Simulation summary

According to r2SCAN, a single boron impurity atom in ordered Ta2.5Nb0.5C2 (C2/m) has an enthalpy of solution of B substituting for C of -0.56 eV, a solution energy of B on the C site at saturation of 0.57 eV and a misfit volume of substitutional boron on the carbon sublattice of 2.0 Å³.
According to r2SCAN, a single boron impurity atom in C4HfNb3 (Pm-3m) has an enthalpy of solution of B substituting for C of -0.08 eV, a solution energy of B on the C site at saturation of 0.50 eV and a misfit volume of substitutional boron on the carbon sublattice of 2.0 Å³.
According to r2SCAN, a single boron impurity atom in cubic CTa has an enthalpy of solution of B substituting for C of -0.45 eV, a solution energy of B on the C site at saturation of 0.30 eV and a misfit volume of substitutional boron on the carbon sublattice of 1.8 Å³.
At the r2SCAN level, a single boron impurity atom in AlC3Zr4 (P6_3/mmc) shows an enthalpy of solution of B substituting for C of -0.15 eV, a solution energy of B on the C site at saturation of 1.09 eV and a misfit volume of substitutional boron on the carbon sublattice of 3.7 Å³.
According to r2SCAN, a dilute B solute in rock-salt NbC (Fm-3m) has an enthalpy of solution of B substituting for C of -0.01 eV, a solution energy of B on the C site at saturation of 0.57 eV and a misfit volume of substitutional boron on the carbon sublattice of 1.8 Å³.
According to r2SCAN, a single boron impurity atom in C2GaZr4 (Cmcm) has an enthalpy of solution of B substituting for C of -0.81 eV, a solution energy of B on the C site at saturation of 0.63 eV and a misfit volume of substitutional boron on the carbon sublattice of 4.3 Å³.
According to r2SCAN, a single boron impurity atom in CTiV2 (Cmcm) has an enthalpy of solution of B substituting for C of -1.57 eV, a solution energy of B on the C site at saturation of 0.42 eV and a misfit volume of substitutional boron on the carbon sublattice of 2.9 Å³.
At the r2SCAN level, a single boron impurity atom in C2SiV3 (P6_3/mmc) shows an enthalpy of solution of B substituting for C of -0.14 eV, a solution energy of B on the C site at saturation of 0.74 eV and a misfit volume of substitutional boron on the carbon sublattice of 4.1 Å³.